Br6Cs2I3Rb (C2/m) / r2SCAN+D3(BJ) (remark: doubtful: it includes the strain energy of another functional's geometry) / E_mix (ref. CsIBr2 and RbIBr2, both R-3m) 0.421 meV/atom